Computed values

- cubanite (CuFe2S3) (Pnma): vdW-DF2 compression modulus 55 GPa; vs experiment: bulk modulus 55.3 GPa (cubanite, single crystal, isothermal, pressure derivative assumed 4, static compression)
- V2CAs (P63/mmc): B3LYP magnetic moment per atom 0.0 μB/atom